AgIrS₂ (silver iridium sulfide) (No. 164) | DFT-PBEsol | bulk modulus 119 GPa
K₅CuAs₂ (potassium copper arsenide) (No. 166) | DFT-PBEsol | formation energy -0.32 eV/atom
LiAgAlInS4 (I-4), +0.75% shear strain between [001] and [100] | DFT-PBEsol | energy relative to the unstrained cell 0.099 meV/atom | shear stress 0.197 GPa
Sc₄AsTeSe₃ (No. 2), P-1 order with 39% unlike pairs | DFT-PBEsol | volume 22.5 Å³/atom
AsS (No. 15) | r²SCAN0 | calculated band gap 2.95 eV; vs measured: AsS (α-realgar, P21/c): band gap = 2.4 eV
Pb₃SrTa₂O₉ (lead strontium tantalum oxide) (No. 164), on the lattice of Ba3SrTa2O9 | HSEsol | calculated smallest direct gap 3.687 eV
Sc₂Si₄O₁₁ (No. 2) | rev-vdW-DF2 (remark: doubtful) | hole mass (harmonic mean over directions) 5.932 m_e
C₁₇H₂₂B₁₀ (No. 2), at 1 GPa | r²SCAN+D3(BJ) (remark: doubtful) | mean electron effective mass 4.01 m_e
SrCaZn₂Cl₈ (strontium calcium zinc chloride) (No. 82) | DFT-PBEsol | onset of strong absorption (10 per μm) 4.967 eV | reflectance at 589 nm 10.64 % | refractive index at 589 nm 1.968 | extinction coefficient at 589 nm 0.000 | refractive index at 193 nm 2.480 | extinction coefficient at 193 nm 0.561
zeta-Mn₂N | PBEsol+DMFT | calculated band gap 0.00 eV
Fe3Mn2Pt4Ni3 (P2/m) | DFT-PBEsol (remark: doubtful) | net magnetic moment 1.00 μB/atom
LuPd2Sb (Fm-3m) | DFT-r2SCAN | volume 18.7 Å³/atom